{"formula": "Rb2CeCuF8", "sg": "P-1, no. 2", "xc": "HSE06", "calculated energy band gap [eV]": 3.14}
{"formula": "HfZr2Ir", "sg": "I-42m, no. 121", "xc": "r2SCAN", "calculated energy band gap [eV]": 0.00}